When Ce3GaN in Pm-3m is calculated with PBEsol, the bulk elastic modulus is 82 GPa.

We ran PBEsol on monoclinic ordered LuAl<sub>0.5</sub>Ga<sub>0.5</sub>N<sub>2</sub> in C2/m and found that its bulk elastic modulus is 206 GPa.

We ran PBEsol+D3(BJ) on tetragonal ordered CdSe<sub>0.5</sub>Te<sub>0.5</sub> in I-42d and found that its calculated E<sub>g</sub> is 0.5 eV.

When IrCuAl2 in Fm-3m is calculated with HISS, the single-crystal elastic constant C44 is 117.8 GPa and the Poisson's ratio (Voigt–Reuss–Hill average) is 0.352.

We ran r2SCAN on tetragonal Ti<sub>3</sub>Cu<sub>2</sub> in I4/mmm and found that its electronic DOS in a window of about ±0.2 eV centered on the Fermi energy is 1.042 states/eV per atom, its unscreened plasma energy averaged over polarisation directions is 3.848 eV, its in-plane Drude plasma frequency is 4.212 eV, its orientationally averaged ρλ figure of merit is 9.431 10⁻¹⁶ Ω m², its (ρλ)_ab is 7.826 10⁻¹⁶ Ω m² and its (ρλ)_c is 15.99 10⁻¹⁶ Ω m².

When hexagonal LiBa<sub>2</sub>AgSb<sub>2</sub> in P-6m2 is calculated with PET-MAD-S 1.6 (machine-learned potential), the V/N is 32 A^3/atom.

When YSc3Al4Pb4 in Cm (on the lattice of YSc3Al4Ge4) is calculated with HSE06, the calculated E<sub>g</sub> is 0.0 eV.

We ran r2SCAN on tetragonal Y<sub>2</sub>PdRh in P4/mmm and found that its resistivity ρ at 300 K is 11 μΩ-cm.

We ran HSE06 on tetragonal NaAu<sub>2</sub>Cl<sub>3</sub> in I4/mmm (remark: doubtful: it relaxed to a cell whose proportions differ from the given one's by over 8%) and found that its bulk elastic modulus is 14 GPa.

When trigonal InSiTe<sub>3</sub> in P-31m is calculated with rVV10, the heat of formation is -0.2 eV atom⁻¹.

We ran r2SCAN on trigonal LiYSeTe in P3m1 and found that its heat of formation is -1.8 eV atom⁻¹.

We ran PBEsol on orthorhombic SrO<sub>2</sub> (strontium dioxide) in Immm (at 7.5 GPa) and found that its calculated lowest direct band-gap energy E<sub>dir</sub> is 2.211 eV.